First-principles data

| compound | case | theory | remark | Rh-C bond length in the transition state (breaking bond) [Å] | total net Bader charge of the adsorbed species in the TS geometry [e] | ZPVE correction to the forward barrier height [eV] |
|---|---|---|---|---|---|---|
| reaction Rh(CH2CHCHCH2)(Cp)* → Rh(Cp)* + CH2CHCHCH2* on Rh(111) precovered with 5.7 NH per nm² | supercell area of 1.57 nm² | rev-vdW-DF2 | the barrier may be too high, as the path starts above the reactants' lowest state; the saddle has no imaginary mode on a rigid slab; DFT didn't follow the whole path | 2.12 | -0.32 | -0.03 |